DFT results

Q: What does r²SCAN+rVV10 give for triclinic C4H8Cl3MoO2 (space group P-1)?
A: The single-crystal elastic constant C24 is 0.0 GPa, the single-crystal elastic constant C25 is 1.6 GPa, the single-crystal elastic constant C26 is -2.9 GPa, the single-crystal elastic constant C34 is 3.3 GPa, the single-crystal elastic constant C35 is -1.6 GPa and the single-crystal elastic constant C36 is -0.9 GPa.

Task: estimate the r2SCAN result for monoclinic BaGaLaO4 (space group P21/m) (remark: elastically unstable).
Answer: single-crystal elastic constant C44 15.8 GPa, single-crystal elastic constant C55 34.5 GPa, single-crystal elastic constant C66 0.0 GPa, single-crystal elastic constant C15 -25.3 GPa, single-crystal elastic constant C25 1.7 GPa and single-crystal elastic constant C35 -18.2 GPa

Q: What does r2SCAN give for monoclinic Ir2Pd3Ti4 (space group C2/m)?
A: The single-crystal elastic constant C11 is 275 GPa, the single-crystal elastic constant C12 is 185 GPa, the single-crystal elastic constant C13 is 143 GPa, the single-crystal elastic constant C22 is 231 GPa, the single-crystal elastic constant C23 is 162 GPa and the single-crystal elastic constant C33 is 267 GPa.

Q: What does r2SCAN give for hexagonal PrPtSb (space group P63mc)?
A: The single-crystal elastic constant C11 is 182 GPa, the single-crystal elastic constant C12 is 112 GPa, the single-crystal elastic constant C13 is 61.0 GPa, the single-crystal elastic constant C33 is 101 GPa and the single-crystal elastic constant C44 is 43.3 GPa.

Task: estimate the r²SCAN+rVV10 result for C3H10BaNO9P3 (space group P-1).
Answer: single-crystal elastic constant C24 -3.9 GPa, single-crystal elastic constant C25 -3.2 GPa, single-crystal elastic constant C26 -0.4 GPa, single-crystal elastic constant C34 -16.0 GPa, single-crystal elastic constant C35 -4.1 GPa and single-crystal elastic constant C36 -5.4 GPa

Task: estimate the r2SCAN result for monoclinic AgCa2Sn3 (space group Cm).
Answer: single-crystal elastic constant C46 -8.8 GPa

Q: What does r²SCAN+rVV10 give for monoclinic C12H9EuN2O8 (space group Cc)?
A: The single-crystal elastic constant C44 is 13.5 GPa, the single-crystal elastic constant C55 is 8.1 GPa, the single-crystal elastic constant C66 is 18.0 GPa, the single-crystal elastic constant C15 is -4.4 GPa, the single-crystal elastic constant C25 is -1.0 GPa and the single-crystal elastic constant C35 is 1.2 GPa.

Task: estimate the r²SCAN+rVV10 result for triclinic C2H18F6N8O2Si (space group P-1).
Answer: single-crystal elastic constant C44 5.7 GPa, single-crystal elastic constant C55 15.0 GPa, single-crystal elastic constant C66 3.1 GPa, single-crystal elastic constant C14 -5.1 GPa, single-crystal elastic constant C15 -1.4 GPa and single-crystal elastic constant C16 -3.4 GPa

Q: What does r2SCAN give for La3Ga2Ge2 (space group C2/m)?
A: The single-crystal elastic constant C11 is 137 GPa, the single-crystal elastic constant C12 is 28.8 GPa, the single-crystal elastic constant C13 is 31.4 GPa, the single-crystal elastic constant C22 is 127 GPa, the single-crystal elastic constant C23 is 52.7 GPa and the single-crystal elastic constant C33 is 119 GPa.

Task: estimate the r2SCAN result for DyTiSi (space group P4/nmm).
Answer: single-crystal elastic constant C11 150 GPa, single-crystal elastic constant C12 86.9 GPa, single-crystal elastic constant C13 49.2 GPa, single-crystal elastic constant C33 183 GPa, single-crystal elastic constant C44 62.3 GPa and single-crystal elastic constant C66 97.0 GPa

Q: What does r2SCAN give for tetragonal Al2AuLaZn (space group I-4m2)?
A: The single-crystal elastic constant C11 is 151 GPa, the single-crystal elastic constant C12 is 38.5 GPa, the single-crystal elastic constant C13 is 69.1 GPa, the single-crystal elastic constant C33 is 140 GPa, the single-crystal elastic constant C44 is 40.6 GPa and the single-crystal elastic constant C66 is 36.6 GPa.

Q: What does r2SCAN give for monoclinic Ag3Au2La2 (space group C2/m)?
A: The single-crystal elastic constant C11 is 116 GPa, the single-crystal elastic constant C12 is 71.2 GPa, the single-crystal elastic constant C13 is 53.6 GPa, the single-crystal elastic constant C22 is 100 GPa, the single-crystal elastic constant C23 is 66.3 GPa and the single-crystal elastic constant C33 is 105 GPa.

Q: What does r2SCAN give for CsPr(CO3)2 (space group P-1)?
A: The single-crystal elastic constant C45 is 2.6 GPa, the single-crystal elastic constant C46 is 0.7 GPa and the single-crystal elastic constant C56 is -5.8 GPa.

Q: What does r2SCAN give for orthorhombic CrGaMg2N4 (space group Pmn21)?
A: The single-crystal elastic constant C44 is 76.4 GPa, the single-crystal elastic constant C55 is 70.6 GPa and the single-crystal elastic constant C66 is 51.8 GPa.

Q: What does r2SCAN give for Ga3Ge3INa4O12 sodalite?
A: The single-crystal elastic constant C11 is 76.1 GPa, the single-crystal elastic constant C12 is 48.5 GPa and the single-crystal elastic constant C44 is 26.3 GPa.

Q: What does r2SCAN give for triclinic CsH4O5Sb (space group P-1)?
A: The single-crystal elastic constant C45 is 0.8 GPa, the single-crystal elastic constant C46 is -1.0 GPa and the single-crystal elastic constant C56 is 2.1 GPa.